Computed values

DD-PBE0 predicts that H2 as a molecular interstitial in an amorphous oxide with cation composition Ga:Zn = 2:1 (mean over sites beside voids, Fermi level at the conduction band minimum, against H2 gas) (remark: a learned potential made the glass; not checked against measurements) has a ΔE_f of undissociated H2 in the 0 charge state of 0.12 eV.
r²SCAN gives V_O near the SiO2/Si3N4 interface (5.2 Å into the amorphous SiO2 from interface 2, at a site bonded to 2 Si, Fermi level at the VBM of amorphous Si3N4, against O2 molecules) (remark: one site in one model; not converged with the cell's size; not checked against measurements) a formation energy for a defect charge of +2 of 5.73 eV.
HISS predicts that H interstitial near the amorphous HfO2/amorphous In3GaZn2O8 interface (1.7 Å into the amorphous HfO2 from interface 1, bonded to 1 O at charge +1, bonded to 1 In + 1 Zn at charge -1, Fermi level at the VBM of amorphous In3GaZn2O8, against H2 molecules) (remark: one site in one model; its depth differs with its charge; not checked against measurements) has a formation energy for a defect charge of -1 of 3.52 eV.
DD-PBE0 gives substitutional F at the O site in a-InGaZnO with In:Ga:Zn = 2:1:1 (at an O site originally bonded to Zn at 1.91 Å, Zn at 1.95 Å, In at 2.18 Å, In at 2.28 Å, Fermi level at the conduction band minimum, against ½F2 and ½O2) (remark: a learned potential made the glass; not checked against measurements; one site in one model) an energy of formation for charge state +1 of -0.57 eV.